DFT results

Compound & Space group & Case & Method & Remark & Result \\
\hline
bixbyite In$_2$O$_3$ & Ia$\bar{3}$, cubic & Te-for-O substitution, M$_{tot}$ = 0 μ_B at q = +2, M$_{tot}$ = 1 μ_B at q = +1 & r2SCAN + one-dimensional multiphonon theory with HSE06 coupling & one charge is never the lowest (negative U); from an extrapolated curve; other routes probably dominate; such values missed their lab check badly, and real capture can be far faster & electron capture cross-section σ$_n$ at room temperature via direct multiphonon emission, defect charge q = +2 before capture 5e-18 cm² \\
diamond-cubic Ge & Fd-3m & In on Ge's site next to a vacancy of Ge, net spin 1 μB at charge -2 and 0 μB at charge -3 & HSE06 + one-dimensional multiphonon theory & it has rearranged away from the named sites; depends on the cell's size; other routes probably dominate; such values missed their lab check badly, and real capture can be far faster & electron capture cross-section σ$_n$ at room temperature via direct multiphonon emission, defect charge q = -2 before capture 1.8e-22 cm²; electron capture cross-section σ$_n$ at 150 K via direct multiphonon emission, defect charge q = -2 before capture 3.7e-24 cm²; electron capture cross-section σ$_n$ at 450 K via direct multiphonon emission, defect charge q = -2 before capture 1.6e-21 cm²; C$_n$ (300 K, direct multiphonon capture, defect charge q = -2 before capture) 4.7e-15 cm³/s; apparent activation energy for thermally activated electron capture, from σ$_n$(T) near 300 K, capture at charge -2 0.15 eV \\
hexagonal La$_2$O$_3$ & P$\bar{3}$m1, trigonal & Ti-for-La substitution, M$_{tot}$ = 1 μ_B at q = +2, M$_{tot}$ = 0 μ_B at q = +1 & DD-r2SCAN + one-dimensional multiphonon theory with HSE06 coupling & the host also self-traps holes; from an extrapolated curve; such values missed their lab check badly, and real capture can be far faster & σ$_p$(T = 300 K) for direct multiphonon capture of a hole at a defect of charge +1 9.7e-17 cm² \\
sinoite (Si$_2$N$_2$O) & - & Bi-for-Si substitution, spin magnetic moments of 1 and 0 μB in charge states -2 and -3, respectively, metastable in charge state -2 & DD-r2SCAN + one-dimensional multiphonon theory with HSE06 coupling & it has rearranged away from the named sites; one charge is never the lowest (negative U); the same atoms are lower as another defect; one vibration describes it poorly; the repulsion is overstated; such values missed their lab check badly, and real capture can be far faster & electron capture cross-section σ$_n$ at room temperature via direct multiphonon emission, defect charge q = -2 before capture 3.7e-21 cm² \\
α-quartz SiO$_2$ & - & F-for-O substitution next to a Sn-for-Si substitution, spin magnetic moments of 1 and 0 μB in charge states 0 and -1, respectively, metastable in charge state 0 & HISS + one-dimensional multiphonon theory with HSE06 coupling & it has rearranged away from the named sites; one vibration describes it poorly; such values missed their lab check badly, and real capture can be far faster & electron capture cross-section σ$_n$ at room temperature via direct multiphonon emission, defect charge q = 0 before capture 1.1e-22 cm² \\
ordered Hf$_{0.5}$Zr$_{0.5}$O$_2$ & Pc, monoclinic & Al-for-Zr substitution, M$_{tot}$ = 1 μ_B at q = 0, M$_{tot}$ = 0 μ_B at q = -1 & DD-r2SCAN + one-dimensional multiphonon theory with HSE06 coupling & the same atoms are lower as another defect; the host also self-traps holes; from an extrapolated curve; near or past the s-wave limit, so it only shows fast capture; such values missed their lab check badly, and real capture can be far faster & σ$_p$(T = 300 K) for direct multiphonon capture of a hole at a defect of charge -1 2.8e-13 cm² \\
3C-SiC & F$\bar{4}$3m, cubic & Rh-for-Si substitution, M$_{tot}$ = 0 μ_B at q = +1, M$_{tot}$ = 1 μ_B at q = 0 & HISS + one-dimensional multiphonon theory with HSE06 coupling & the carrier changes its orbital on the way; from an extrapolated curve; such values missed their lab check badly, and real capture can be far faster & electron capture cross-section σ$_n$ at room temperature via direct multiphonon emission, defect charge q = +1 before capture 9.4e-15 cm² \\
monoclinic HfO$_2$ & P2$_1$/c, monoclinic & S-for-O substitution next to an interstitial H atom, O site type: 3 × Hf at mean 2.08 Å, spin polarization 1 μB at q = 0 and 0 μB at q = -1 & HISS + one-dimensional multiphonon theory with HSE06 coupling & one charge is never the lowest (negative U); the host also self-traps holes; from an extrapolated curve; other routes probably dominate; such values missed their lab check badly, and real capture can be far faster & σ$_p$(T = 300 K) for direct multiphonon capture of a hole at a defect of charge -1 2.5e-22 cm² \\
rutile TiO$_2$ & - & Ir-for-Ti substitution, M$_{tot}$ = 3 μ_B at q = +2, M$_{tot}$ = 2 μ_B at q = +1 & HSE06 + one-dimensional multiphonon theory & depends on the cell's size; the host also self-traps holes; other routes probably dominate; such values missed their lab check badly, and real capture can be far faster & σ$_p$(T = 300 K) for direct multiphonon capture of a hole at a defect of charge +1 3.9e-19 cm²; σ$_p$(T = 150 K) for direct multiphonon capture of a hole at a defect of charge +1 4.8e-19 cm²; σ$_p$(T = 450 K) for direct multiphonon capture of a hole at a defect of charge +1 3.3e-19 cm²; direct multiphonon rate coefficient for hole capture at room temperature into the defect with initial charge q = +1 2.8e-12 cm³/s; E$_a$ of the hole-capture cross-section σ$_p$(T) around 300 K (initial charge state q = +1) -0.01 eV \\
wurtzite GaN & P63mc & Ca on Ga's site next to Cd on Ga's site, net spin 1 μB at charge -1 and 0 μB at charge -2, in a metastable form at charge -2 & r2SCAN + one-dimensional multiphonon theory with HSE06 coupling & the pair isn't bound at some charges; from an extrapolated curve; other routes probably dominate; such values missed their lab check badly, and real capture can be far faster & σ$_p$(T = 300 K) for direct multiphonon capture of a hole at a defect of charge -2 7.4e-16 cm² \\
beta-Ga2O3 & C2/m & vacancy of Ga next to interstitial H, on the Ga site with 4 O neighbours at a mean 1.84 Å, net spin 1 μB at charge -1 and 0 μB at charge -2, in a metastable form at charge -1 & r2SCAN + one-dimensional multiphonon theory with HSE06 coupling & the host also self-traps holes; from an extrapolated curve; near or past the s-wave limit, so it only shows fast capture; such values missed their lab check badly, and real capture can be far faster & σ$_p$(T = 300 K) for direct multiphonon capture of a hole at a defect of charge -2 7.9e-14 cm² \\
wurtzite ZnO & P63mc & Pb on Zn's site, net spin 1 μB at charge +1 and 0 μB at charge 0 & DD-r2SCAN + one-dimensional multiphonon theory with HSE06 coupling & other routes probably dominate; depends on where the coupling is taken; such values missed their lab check badly, and real capture can be far faster & σ$_p$(T = 300 K) for direct multiphonon capture of a hole at a defect of charge 0 1.9e-21 cm² \\
zinc-blende InP & - & Pt-for-In substitution, M$_{tot}$ = 2 μ_B at q = +1, M$_{tot}$ = 3 μ_B at q = 0 & r2SCAN + one-dimensional multiphonon theory with HSE06 coupling & the spin is unsure; from an extrapolated curve; such values missed their lab check badly, and real capture can be far faster & σ$_p$(T = 300 K) for direct multiphonon capture of a hole at a defect of charge 0 1.4e-14 cm² \\
diamond cubic Si & - & Pt at a substitutional site next to an interstitial F atom, spin magnetic moments of 0 and 1 μB in charge states +1 and 0, respectively, metastable in charge state +1 & r2SCAN + one-dimensional multiphonon theory with HSE06 coupling & from an extrapolated curve; other routes probably dominate; such values missed their lab check badly, and real capture can be far faster & electron capture cross-section σ$_n$ at room temperature via direct multiphonon emission, defect charge q = +1 before capture 2.5e-17 cm²; σ$_p$(T = 300 K) for direct multiphonon capture of a hole at a defect of charge 0 6e-18 cm² \\
wurtzite AlN & - & B-for-Al substitution next to a N vacancy, M$_{tot}$ = 1 μ_B at q = +2, M$_{tot}$ = 0 μ_B at q = +1 & DD-r2SCAN + one-dimensional multiphonon theory with HSE06 coupling & depends on where the coupling is taken; such values missed their lab check badly, and real capture can be far faster & σ$_p$(T = 300 K) for direct multiphonon capture of a hole at a defect of charge +1 1.9e-20 cm² \\
hafnon (HfSiO$_4$) & - & Co-for-Hf substitution, M$_{tot}$ = 4 μ_B at q = -1, M$_{tot}$ = 3 μ_B at q = -2 & r2SCAN + one-dimensional multiphonon theory with HSE06 coupling & a real capture probably passes through an excited state; from an extrapolated curve; other routes probably dominate; depends on where the coupling is taken; such values missed their lab check badly, and real capture can be far faster & σ$_p$(T = 300 K) for direct multiphonon capture of a hole at a defect of charge -2 3.7e-18 cm² \\